First-principles data

Within AM05, Hg4S3Se (space group I4/mmm) is found to have a formation enthalpy of 0.01 eV atom⁻¹.